Computed values

[r2SCAN meta-GGA] NbGe2 (space group P6222), (11-21) surface: surface energy per unit area = 1.49 J/m²
[r2SCAN meta-GGA] orthorhombic As2 Se1 Y3 (space group Immm, orthorhombic), (010) face: surface energy per unit area = 0.70 J/m²
[r2SCAN meta-GGA] Na4MgN (space group P4/nmm), (103) surface: surface energy per unit area = 0.29 J/m²
[r2SCAN meta-GGA] cubic Ga1 Nb1 O6 Sr2 (space group Fm-3m, cubic), (311) face (remark: may be polar): surface energy per unit area = 2.07 J/m²
[r2SCAN+rVV10] cubic Bi1 Cs2 Rb1 Te3 (space group P2₁3, cubic), (111) face: surface energy per unit area = 0.25 J/m²
[r2SCAN+rVV10] TeSe (space group P1), (110) surface: surface energy per unit area = 0.24 J/m²
[r2SCAN meta-GGA] Pb2FeOsO6 (space group R3), (01-12) surface: surface energy per unit area = 0.88 J/m²
[r2SCAN meta-GGA] cubic Al2 N1 Sc6 (space group Fm-3m, cubic), (100) face: surface energy per unit area = 1.35 J/m²
[r2SCAN meta-GGA] L12 Ni3Ge (space group Pm-3m), (211) surface: surface energy per unit area = 2.12 J/m²
[r2SCAN meta-GGA] orthorhombic B2 O5 Pd2 (space group Pmma, orthorhombic), (100) face: surface energy per unit area = 0.07 J/m²
[r2SCAN+rVV10] tetragonal Be1 C1 N2 Si2 (space group I-4m2, tetragonal), (100) face: surface energy per unit area = 3.23 J/m²
[r2SCAN meta-GGA] tetragonal Al1 Re2 (space group I4/mmm, tetragonal), (001) face: surface energy per unit area = 2.89 J/m²
[r2SCAN+rVV10] Ir4Ge3As2Se3 (space group P1), (100) surface: surface energy per unit area = 1.18 J/m²
[r2SCAN meta-GGA] tetragonal O3 P1 Tl1 (space group P-42₁c, tetragonal), (102) face (remark: perhaps lowered by a distortion): surface energy per unit area = 0.25 J/m²
[r2SCAN+rVV10] rhombohedral Al1 S1 (space group R3m, rhombohedral), (11-20) face: surface energy per unit area = 1.01 J/m²
[r2SCAN meta-GGA] YMnCo4 (space group I-4m2), (301) surface: surface energy per unit area = 1.99 J/m²
[r2SCAN meta-GGA] rhombohedral Na1 O3 Ta1 (space group R3c, rhombohedral), (11-20) face: surface energy per unit area = 1.42 J/m²
[r2SCAN meta-GGA] HgCdTe2 (space group P213), (211) surface: surface energy per unit area = 0.22 J/m²
[r2SCAN meta-GGA] monoclinic Ge1 Li1 Mg2 P3 (space group Cc, monoclinic), (132) face: surface energy per unit area = 0.72 J/m²
[DFT (PBEsol)] trigonal C2 Hf2 N4 Nb1 Ti3 (space group P-3m1, trigonal), (01-14) face: surface energy per unit area = 1.64 J/m²
[r2SCAN+D4] triclinic As2 Bi2 O5 S1 (space group P-1, triclinic), (1-20) face: surface energy per unit area = 0.47 J/m²
[r2SCAN meta-GGA] orthorhombic Ge1 N2 Zn1 (space group Pca2₁, orthorhombic), (110) face: surface energy per unit area = 1.84 J/m²
[r2SCAN meta-GGA] orthorhombic H4 Na1 Pd3 (space group Pbam, orthorhombic), (110) face: surface energy per unit area = 0.66 J/m²
[r2SCAN meta-GGA] AlSi2 (space group I41/amd), (105) surface: surface energy per unit area = 0.91 J/m²